Simulation summary

## Sr2Sc2O5 (space group P4/mmm)
r²SCAN + SOC results
spin-splitting energy ΔE (VB): 0.00 meV
spin-splitting coefficient αVB: 0.00 eV Å
spin splitting of the conduction band: 0.00 meV
spin-splitting coefficient α for conduction electrons: 0.00 eV Å

## ScLa2Ge2 (space group #127)
r2SCAN meta-GGA results
atomic volume: 26 Å³ per atom

## BeKCsBr4 (space group #11)
HSE06 hybrid DFT results
calculated bandgap energy: 5.9 eV

## CrHgF5 (space group #15)
HSE06 hybrid DFT results
calculated Eg^dir: 3.95 eV
calculated SOC-corrected band gap: 3.91 eV

## PtRh6V (space group #123)
r2SCAN meta-GGA results
real part of the dielectric function at 633 nm: -33
ε2 at 633 nm: 45

## Rb4GeTcS6 (space group #1)
r²SCAN+rVV10 results
E_hull: 61 meV atom⁻¹
cohesive energy: 3.77 eV/atom
mass density: 3.25 g/cc

## TcGdSi (space group #129)
r2SCAN meta-GGA results
plasma energy ħω_p: 2.44 eV
rms band velocity at the Fermi level: 2.96 ×10⁵ m/s
bulk resistivity × electron mean free path: 26.2 ×10⁻¹⁶ Ω m²
lowest Drude plasma frequency: 0.54 eV
largest principal value of ωp: 2.96 eV
figure of merit ρλ along the optimal transport axis: 17.8 ×10⁻¹⁶ Ω m²

## Na2MgRh2O6 (space group C2/m)
r2SCAN meta-GGA results
atomic volume: 11 Å³ per atom

## LaPS (space group #62)
r2SCAN meta-GGA results
slope of Eg versus pressure: 17.5 meV/GPa
calculated change in band gap per unit volumetric strain: -1.28 eV
calculated volume deformation potential of the minimum direct band gap: 0.64 eV
hydrostatic bulk modulus: 73.2 GPa

## TaScS4 (space group #12)
r²SCAN+rVV10 results
bulk modulus B0: 38 GPa

## Ir4NiY2P3 (space group #115)
r2SCAN meta-GGA results
closest Ir–P contact distance: 2.25 angstrom
closest Ni–Ir contact distance: 2.38 angstrom
closest Y–Ir contact distance: 3.06 angstrom

## IrSnSrO6 (space group #163)
r2SCAN meta-GGA results
paramagnetic Curie temperature θp: -250 K

## Cr8Ta3Ti (space group #156)
r2SCAN meta-GGA results
zz component of the Ti electric-field-gradient tensor in its principal axis system: 0.51 ×10²¹ V/m²
EFG asymmetry parameter η at the Ti site: 0.00
abs(CQ) for Ti: 3.02 MHz
highest ν_NQR(Ti): 0.647 MHz

## Cu2AgF5 (space group #11)
r²SCAN+U results
4d-projected electron count per Ag site in the occupied bands: 9.9
occupied Ag 4d band center relative to the valence band maximum: -0.45 eV
3d-projected electron count per Cu site in the occupied bands: 9.1
occupied Cu 3d band center relative to the valence band maximum: -3.41 eV
2p-projected electron count per F site in the occupied bands: 5.7
occupied F 2p band center relative to the valence band maximum: -3.65 eV

## NbCaSr2O6 (space group #14)
r2SCAN meta-GGA results
stiffness coefficient c46: -6.0 GPa

## Sc2LiTe3 (space group #71)
r²SCAN+rVV10 results
closest Sc–Te contact distance: 2.92 angstrom
closest Li–Te contact distance: 2.93 angstrom